Computed values

Crystal & Symmetry & Case & Functional & Result \\
\hline
BaCaMgTe3 & Cmcm & holes & r2SCAN + spin-orbit coupling & thermopower S with 1e+18 carriers/cm³ at 600 K 577 μV/K; thermopower S with 1e+19 carriers/cm³ at 600 K 382 μV/K; thermopower S with 1e+20 carriers/cm³ at 600 K 207 μV/K; thermopower S with 1e+21 carriers/cm³ at 600 K 75 μV/K \\
K3PtH5 & P4/mbm & - & DFT-r2SCAN & average self-force constant of K 31 N/m; average self-force constant of Pt 341 N/m; average self-force constant of H 78 N/m \\
Mg(NO3)2·2H2O & P21/c & - & r2SCAN and r2SCAN+rVV10 & maximum polar LO phonon wavenumber 3693 cm-1 \\
K2PdF6 & P-3m1 & at 300 K & DFT-r2SCAN & frequency at which the normalised accumulated lattice thermal conductivity for 100 nm crystallites reaches 50% 58 cm-1; frequency at which the normalised accumulated lattice thermal conductivity for 100 nm crystallites reaches 90% 236 cm-1 \\